First-principles data

Calculations on the (10-10) face of InGaAlAs3 [P63mc, hexagonal] (3.5 Å thick film) with LDA yield an electron affinity of 3.73 eV.

With PBEsol, we obtain for the (11-20) face of TlBiSeTe [R3m, rhombohedral] (8.7 Å thick film) an electron affinity of 3.78 eV.

With HSE06@PBE, we obtain for a two-dimensional crystal of ordered InSe0.5S0.5 [P-3m1, trigonal] (thickness of 3 layers) (remark: doubtful) an electron affinity of 4.44 eV.

As measured, CuGaSe2 (I-42d) has an electron affinity of 4 eV. With PBE, we obtain for the (110) face of chalcopyrite CuGaSe2 (5.9 Å thick film) an electron affinity of 4.58 eV.

Calculations on the (11-20) face of ordered Mg0.5Zn0.5O [R-3m, rhombohedral] (7.6 Å thick film) with HSE06 yield an electron affinity of 3.39 eV.

Calculations on a sheet of ZrSnN2Cl2 with BLYP yield an electron affinity of 5.72 eV.

Calculations on a two-dimensional crystal of WMo2S6 [Cm, monoclinic] (thickness of 2 layers) with LDA (remark: doubtful) yield an electron affinity of 4.42 eV.

As measured, MoO3 (Pnma) has an electron affinity of 6.4 eV. Calculations on a sheet of MoO3-II [P21/m] (1 layer) with PBEsol yield an electron affinity of 6.70 eV.